[DFT (r2SCAN)] hexagonal TaIrGa (space group P6̄m2, #187): field gradient Vzz (Ir) = 11.5 ×10²¹ V/m², field gradient's asymmetry (Ir) = 0.00
[r2SCAN with HSE06 band edges] double perovskite La₂MgGeO₆, point defect Zr_La: transition level below conduction band (0/-1) = 0.59 eV